First-principles data

Compound & Symmetry & System & Method & Remark & Lattice thermal conductivity at 300 K (free paths limited by boundaries to 20 nm) [W/(m K)] & Lattice thermal conductivity at 300 K (free paths limited by boundaries to 100 nm) [W/(m K)] & Lattice thermal conductivity at 300 K (free paths limited by boundaries to 1000 nm) [W/(m K)] \\
\hline
4H-SiC & P63mc & V on Si's site, 4H polytype, quasi-cubic (k) Si site, charge -1, 2 unpaired electrons, no free-carrier scattering, 1e20 defects/cm³, averaged over directions & HSE06 (partly with r²SCAN force constants) + T-matrix and Boltzmann transport & the same calculation in r2SCAN missed its lab check on dopants that give free carriers; the defect's scattering is probably a little low; leaves out scattering by the defect's spin or reorientation; from a small supercell, whose images affect the defect strongly & 26.6 & 58.8 & 110 \\